monoclinic Y2Mo4O15 [P21/c], Cl_O center, site multiplicity 4, Wyckoff letter e, coordinates 0.28 0.65 0.08
functional: r²SCAN with HSE06 band edges
(1+/0) thermodynamic transition level above the valence band edge: 3.52 eV
(1+/0) thermodynamic transition level below the conduction band edge: 1.28 eV

orthorhombic zinc diselenite [Pbcn], Li_Zn center, chemical potential limit: equilibrium with host decomposition phases
functional: r²SCAN with HSE06 band edges
remark: further charges may be stable
ΔH_f (E_F = E_VBM + E_g/2): -0.33 eV

cubic Nb3Sb2Te5 [I-43m], O_Te center, crystallographic site 12d, x/a = 0.25, y/b = 0.5, z/c = 0
functional: r²SCAN with HSE06 band edges
0–0 transition energy for electron capture starting from charge state +1: 0.83 eV
relaxation energy for electron capture in charge state +1: 0.09 eV
average vibrational quantum for electron capture by a centre of charge +1: 40 meV
Huang–Rhys factor (lower bound) for electron capture in the +1 charge state: 2.1
classical barrier for nonradiative electron capture in the +1 charge state: 1.62 eV
photoluminescence peak energy for radiative recombination of a conduction-band electron with the defect in charge state +1: 0.75 eV

monoclinic C6H6NNaO3S [P21/c], V_O center, 4e (0.14, 0.7, 0.04), μ_i from equilibrium with the host's decomposition phases
functional: r²SCAN+rVV10 with HSE06 band edges
formation energy in the 0 charge state with the Fermi level at the valence band maximum: 0.66 eV

trigonal Sr3RhTi2O9(0001) surface [P-3m1], outermost layer half a plane of Rh, subsurface SrO3
functional: r2SCAN
atom-projected moment m of the Rh atoms closest to the surface: 0.39 μB

monoclinic zirconium oxide, Ca_Zr-Si_Zr
functional: r2SCAN
metastable (1-/2-) thermodynamic transition level above the valence band edge: 0.64 eV

tetragonal MgCd3Te4 [I-42m], H_i center
functional: DD-RSH-CAM
(1+/1-) thermodynamic transition level above the valence band edge: 1.49 eV
(1+/1-) thermodynamic transition level below the conduction band edge: 0.99 eV

DyRu0.75Co0.25Si [Pnma], chemically disordered alloy
functional: r2SCAN
enthalpy of mixing: 2.3 meV per atom
interaction parameter Ω: 0.037 eV per shared site
net spin magnetic moment excluding 4f moments: 0.00 μ_B/atom
D_calc: 8.95 g cm⁻³
excess volume relative to Vegard's law: -0.1 %